r2SCAN meta-GGA gives the Rh interstitial (Rh$_{\mathrm{i}}$) in 4H-SiC (4H phase, in the -1 charge state) (remark: such values missed their lab check; the frozen core may make Si's shifts 10 to 20% too large) an initial-state Si 2p core-level binding energy shift relative to the pristine crystal, averaged over 4 atoms at 2.3 Å from the defect center (lower value of 2 inequivalent site types at that distance) of -0.30 eV, an initial-state ΔE$_B$(Si 2p) w.r.t. perfect crystal (avg. of 2 atoms at r = 2.3 Å from defect center, higher-valued of 2 site types at this r) of -0.27 eV, an initial-state Si 2p core-level shift (CLS) in binding energy vs. pristine bulk, mean over 3 atoms 3.8 Å from the defect centre of -0.68 eV and an initial-state Si 2p BE shift vs. pristine bulk (one atom, 3.9 Å from defect center) of -0.62 eV.